First-principles data

## C16 Hf1 Nb8 Ti7 [P-1]
r2SCAN meta-GGA results
volume per atom: 10.9 Å³/atom

## Ba2 Cu4 O8 Th1 [Cmmm]
r2SCAN meta-GGA results
volume per atom: 13.9 Å³/atom